Simulation summary

TASK gives a Si vacancy with added 2 H near the interface of SiO2 on 4H-SiC(11-20) (Δz = 2.3 Å into 4H-SiC from interface 1) (remark: one site in one model; shallow levels aren't counted; a broken-symmetry spin state) a stable charge with the Fermi level at the VBM of 4H-SiC of 0.00 e and a stable charge with the Fermi level at the CBM of 4H-SiC of -2 e.